DFT results

compound  space group  method  E_form [eV atom⁻¹]
SnGe2Te6  C2/c  PET-OMat-S (machine-learned potential)  0.0
HfTiIr4Ga2  Cmmm, orthorhombic  DFT (PBEsol)  -0.8